Computed values

- BaPtSi3 in I4mm, neutral V(Si) (5-fold site), pure-element reservoirs, 25-atom supercell: HSE06 (remark: doubtful: it includes the strain energy of another functional's geometry) formation energy 1.01 eV